With MACE-MPA-0 (machine-learned potential), we obtain for GdY₂Zn₆Al₆ [Fmmm, No. 69] a bulk modulus of 85 GPa.
Calculations on Sc4SnGeN [Cmcm] with PET-MAD-S 1.6 (machine-learned potential) yield a bulk modulus of 90 GPa.
Calculations on cubic CaSiO₃ perovskite [Pm-3m, No. 221] with HISS yield a bulk modulus of 260 GPa. In the lab, it shows a bulk modulus of 246 GPa (perovskite, third-order Birch-Murnaghan fit, X-ray diffraction compression).
With PBEsol, we obtain for SrPtZn [P-6m2, No. 187] a bulk modulus of 66 GPa.
Calculations on TiIrGe [P-6m2, No. 187] with PET-MAD-S 1.6 (machine-learned potential) yield a bulk modulus of 159 GPa.
With PBEsol, we obtain for TiZnGa [P-6m2] a bulk modulus of 125 GPa.
With PBEsol, we obtain for Cd₂Hg₄S₃Se₃ [Cm, No. 8] a bulk modulus of 56 GPa.
With HSE12, we obtain for Pd₇Te [Fm-3m, No. 225] a bulk modulus of 167 GPa.
With PBEsol, we obtain for PtCo₃ [Fmmm, No. 69] a bulk modulus of 244 GPa.
Calculations on MgCd₂HgTe₄ [I-4, No. 82] with MACE-MPA-0+D3(BJ) (machine-learned potential) yield a bulk modulus of 39 GPa.
With r²SCAN, we obtain for CoPtCu₃ [Cm, No. 8] a bulk modulus of 188 GPa.
With PBEsol, we obtain for V₂Co₂Au [P4/mbm, No. 127] a bulk modulus of 231 GPa.
With EAM (force field), we obtain for ordered NiZr₀.₂₅Ti₀.₇₅ [I4/mmm, No. 139] (remark: doubtful) a bulk modulus of 133 GPa.
Calculations on HfTa₄Ir₅ [P4/mmm, No. 123] with PBEsol yield a bulk modulus of 283 GPa.
Calculations on Ti₆CoNi₂Pd₃ [Cmmm, No. 65] with EAM (force field) (remark: doubtful: it relaxed to a cell whose proportions differ from the given one's by over 8%) yield a bulk modulus of 127 GPa.
With PET-OMat-S (machine-learned potential), we obtain for Ni₆Au₂SnPb₁₁ [Pm, No. 6] a bulk modulus of 64 GPa.
With MACE-MPA-0 (machine-learned potential), we obtain for In₂GaAsSb₂ [I-4m2, No. 119] a bulk modulus of 46 GPa.
Calculations on CrIr₅ [Cmmm, No. 65] with MACE-MPA-0 (machine-learned potential) yield a bulk modulus of 378 GPa.
Calculations on Sr₃Au₂Al₇ [R-3m, No. 166] with PBEsol yield a bulk modulus of 65 GPa.
With PBEsol, we obtain for Al₄TiGeO₁₀ [Amm2, No. 38] a bulk modulus of 199 GPa.
Calculations on Ti₂NbSi₂ [P4/mbm, No. 127] with PET-MAD-S 1.6 (machine-learned potential) yield a bulk modulus of 145 GPa.
With PBEsol, we obtain for IrCo₆ [P-6m2, No. 187] a bulk modulus of 248 GPa.
Calculations on La₂NiSb [Pnma, No. 62] with PBEsol yield a bulk modulus of 61 GPa.
Calculations on LaPtSbO₆ [P312, No. 149] with MACE-MPA-0+D3(BJ) (machine-learned potential) yield a bulk modulus of 134 GPa.
With PET-OMat-S (machine-learned potential), we obtain for Ru₂Ni₆SiGe₃ [Pm, No. 6] a bulk modulus of 186 GPa.
Calculations on Ru₂CoNiGe₄ [Cm, No. 8] with PBEsol yield a bulk modulus of 178 GPa.
With r²SCAN, we obtain for CoBiS₂ [C2/m, No. 12] a bulk modulus of 94 GPa.
With PBEsol, we obtain for ZrWGe [Pnma] a bulk modulus of 192 GPa.
Calculations on HgGaTeI [P3m1, No. 156] with PET-OMat-S+D3(BJ) (machine-learned potential) yield a bulk modulus of 21 GPa.
With MEAM (force field), we obtain for Pt5Cu4 [I4/mmm] a bulk modulus of 201 GPa.
With PET-OMat-S (machine-learned potential), we obtain for Pt₃PdNi₂Si₆ [Pmm2, No. 25] a bulk modulus of 164 GPa.
With SevenNet-l3i5 (machine-learned potential), we obtain for ScZnIn [P-62m, No. 189] a bulk modulus of 66 GPa.